Computed values

crystal  case  functional  remark  result
α-cristobalite SiO2(101) with 4.9 single silanols per nm²  reaction O-Hf(C5H5)(NMe2)2* → O-HfH(C5H5)(NMe2)* + MeN=CH2 (β-hydride elimination; following O-H* + HfCp(NMe2)3 → O-Hf(C5H5)(NMe2)2* + HNMe2; the grafted Hf is bonded to one O of the surface), 1.63 nm² cell  ωB97M-V//r²SCAN+rVV10  not checked against measurements; a lower path may exist  activation barrier 2.16 eV; energy barrier of the reverse surface reaction, from adsorbed products 0.52 eV; energetic span of the reaction path, desorption included (largest rise from any state to a later one) 2.29 eV
F-terminated m-HfO$_{2}$(-111) (18.3 F nm⁻²)  ligand transfer F* + AlCl(CH3)2 → CH3* + AlFCl(CH3), which hands CH3 to a top Hf atom (originally bonded to 5 F and 3 O; already with 2 CH3 in place of as many F), 1.31 nm² cell  HSE06-D3(BJ)//r²SCAN+rVV10  r2SCAN+rVV10 missed its lab check on barriers; a higher saddle may lie on the way; a surface atom is also pulled from its site; the barrier may be largely the molecule's release from another site; the starting surface has a lower form; the surface is metastable, as it has a lower form  E$_{a}$ from the adsorbed state 1.35 eV; transition-state energy relative to the separated reactants -0.14 eV; transition-state energy relative to the adsorbed products 1.15 eV; effective barrier including desorption, defined as the largest rise from any state to a later state 2.41 eV